First-principles data

YRuPO (space group P4/nmm) by HSE (remark: doubtful: it includes the strain energy of another functional's geometry) → formation energy -2.22 eV per atom
Ru2CoAl3 (space group P4/mmm) by r²SCAN → density of states within about 0.2 eV of the Fermi level 0.616 states/eV per atom